Simulation summary

Formula; Symmetry; Case; Functional; Remark; Electron effective mass [electron masses]
K₃O₄Sb; P4̄3n, #218; -; DFT (LDA); -; 0.46
C₈H₉N₃O₂Se₂; P1̄, #2; -; rVV10; doubtful; 5.13
C5H10N2O7P2; P-1; at 6 GPa; r²SCAN+D3(BJ); -; 3.53
CaO₆Pd₂Sr; Amm2, #38; uniaxial strain ε = -0.8% along [010]; LAK; doubtful; 1.40
CaPb₂Se₄Sr; P2/m, #10; -; DFT (PBEsol); -; 0.20
Ag2VPO6; C2/m; -; DFT (PBEsol); doubtful; 3.57
Xe; P63/mmc; -; rVV10; -; 0.35
Rb2TaNbO6; Imm2; -; hybrid DFT (HSE06); -; 0.56